{"formula": "FeCo", "sg": "No. 65", "xc": "r²SCAN", "remark": "doubtful: it includes the strain energy of another functional's geometry", "total energy with respect to the Amm2 structure [meV per atom]": 2.66}
{"formula": "barium titanium trisulfide (BaTiS3)", "sg": "No. 99", "xc": "GGA-PBE", "total energy with respect to the Amm2 structure [meV per atom]": 2.57}
{"formula": "cesium metaniobate (CsNbO3)", "sg": "No. 99", "xc": "GGA-PBE", "total energy with respect to the Amm2 structure [meV per atom]": -60.41}
{"formula": "Ge2SSe", "sg": "No. 166", "xc": "LDA", "remark": "doubtful: it includes the strain energy of another functional's geometry", "total energy with respect to the Amm2 structure [meV per atom]": -28.77}
{"formula": "lead zirconate titanate 50/50 (Pb2ZrTiO6)", "sg": "No. 160", "xc": "r²SCAN", "remark": "doubtful: it includes the strain energy of another functional's geometry", "total energy with respect to the Amm2 structure [meV per atom]": -5.23}
{"formula": "SiSn", "sg": "No. 186", "xc": "GGA-PBE", "total energy with respect to the Amm2 structure [meV per atom]": -183.5}
{"formula": "rhombohedral barium metatitanate", "sg": "No. 160", "xc": "PBE+SOC", "total energy with respect to the Amm2 structure [meV per atom]": -0.80}
{"formula": "TiHfPb2O6", "sg": "No. 99", "xc": "MACE-MPA-0 (machine-learned potential)", "total energy with respect to the Amm2 structure [meV per atom]": -9.72}
{"formula": "cubic SrTiO3", "sg": "Pm-3m", "xc": "PBE+U", "remark": "doubtful: it includes the strain energy of another functional's geometry", "total energy with respect to the Amm2 structure [meV per atom]": -1.47}
{"formula": "tetragonal rubidium tantalate", "xc": "GGA-PBEsol", "remark": "doubtful: it includes the strain energy of another functional's geometry", "total energy with respect to the Amm2 structure [meV per atom]": 1.81}
{"formula": "CuAu-I ordered GaInAs2", "sg": "No. 115", "xc": "LDA", "remark": "doubtful: it includes the strain energy of another functional's geometry", "total energy with respect to the Amm2 structure [meV per atom]": 2.67}
{"formula": "Zr2CaBaO6", "sg": "No. 65", "xc": "rigid-ion Morse (force field)", "total energy with respect to the Amm2 structure [meV per atom]": -3.94}
{"formula": "TiZrSr2O6", "sg": "No. 99", "xc": "GGA-PBE", "total energy with respect to the Amm2 structure [meV per atom]": 7.05}
{"formula": "SnZrSr2O6", "sg": "No. 87", "xc": "rev-vdW-DF2", "remark": "doubtful: it includes the strain energy of another functional's geometry", "total energy with respect to the Amm2 structure [meV per atom]": -47.93}
{"formula": "Pb2SSe", "sg": "No. 123", "xc": "revTPSS", "remark": "doubtful: it includes the strain energy of another functional's geometry", "total energy with respect to the Amm2 structure [meV per atom]": -20.75}
{"formula": "Zr2SrBaO6", "sg": "No. 38", "case": "started as Cm", "xc": "revPBE", "total energy with respect to the Amm2 structure [meV per atom]": 0.00}
{"formula": "KBiHf2O6", "sg": "Amm2", "case": "started as Cm", "xc": "GGA-PBE", "total energy with respect to the Amm2 structure [meV per atom]": 0.00}
{"formula": "TiHfSr2O6", "sg": "No. 225", "xc": "LDA", "remark": "doubtful: it includes the strain energy of another functional's geometry", "total energy with respect to the Amm2 structure [meV per atom]": -13.68}
{"formula": "PbZrSr2O6", "sg": "No. 87", "xc": "GGA-PBE", "remark": "doubtful: it includes the strain energy of another functional's geometry", "total energy with respect to the Amm2 structure [meV per atom]": -56.15}
{"formula": "Zr2LaNaO6", "sg": "No. 44", "xc": "r2SCAN+D3(BJ)-ATM", "total energy with respect to the Amm2 structure [meV per atom]": -27.71}
{"formula": "KNbO3", "sg": "P4mm", "xc": "r²SCAN", "remark": "doubtful: it includes the strain energy of another functional's geometry", "total energy with respect to the Amm2 structure [meV per atom]": 1.71}
{"formula": "cubic lead(II) zirconate", "sg": "No. 221", "xc": "WC", "remark": "doubtful: it includes the strain energy of another functional's geometry", "total energy with respect to the Amm2 structure [meV per atom]": 43.39}
{"formula": "NbTaK2O6", "sg": "No. 123", "xc": "SevenNet-0 (machine-learned potential)", "total energy with respect to the Amm2 structure [meV per atom]": 2.55}
{"formula": "Zr2PbBaO6", "sg": "No. 123", "xc": "r²SCAN", "remark": "doubtful: it includes the strain energy of another functional's geometry", "total energy with respect to the Amm2 structure [meV per atom]": 20.05}